Simulation summary

At the SevenNet-0 (machine-learned potential) level, WMo (Cmmm) shows a formation energy of -0.04 eV per atom.

At the DFT-PBE level, Sc2Fe2Sn (P4/mbm) shows a formation energy of -0.26 eV per atom.

At the DFT-PBE level, Sn2Mg3As2O2 (I4/mmm) (remark: doubtful: it includes the strain energy of another functional's geometry) shows a formation energy of -0.87 eV per atom.

At the DFT-PBEsol level, trigonal La2YSc3O9 (#156) shows a formation energy of -3.45 eV per atom.